Calculated properties

r2SCAN+rVV10 run on C₆FeP₆Pb₂ (space group P-3, no. 147) finished: heat of formation = 1.05 eV per atom
OFR2 run on HfLa₂Pt₄Sc₂Zr (space group C222, no. 21) finished: heat of formation = -1.00 eV per atom
DFT-PBEsol run on Ag₃Sn₅ (space group Cm, no. 8) finished: heat of formation = 0.03 eV per atom
PBEsol+D3(BJ) run on C3H20N4S10 (space group Fmm2) (remark: doubtful: it includes the strain energy of another functional's geometry) finished: heat of formation = -0.27 eV per atom